First-principles data

formula  case  functional  remark  length of the shortest carbon–hydrogen bond [Å]  longest C–H bond [Å]  bond distance R(C–N) [Å]  Δz above the uppermost heavy atom of the adsorbate-free surface [Å]
α-cristobalite SiO2(101) with 4.9 single silanols per nm²  C atom (in C6H18HfMgN3O; bonded to 3 H and N; one of 6 alike) of the adsorbed product of the step Mg-O-H* + Hf(NMe2)4 → Mg-O-Hf(NMe2)3* + HNMe2 (earlier: MgCp2 binds at O-H and loses Cp as CpH, then H2O replaces the grafted group's Cp with OH, releasing CpH), coverage 0.61 per nm²  r²SCAN+rVV10  the product may have lower forms  1.09  1.10  1.45  6.0